Calculated properties

According to DFT-LDA, trigonal BiSrSbO6 in P312, No. 149 (remark: doubtful: it includes the strain energy of another functional's geometry) has an excess enthalpy over a mechanical mixture of P-31m SrSb2O6 and P-31m SrBi2O6 of 3.217 meV/atom.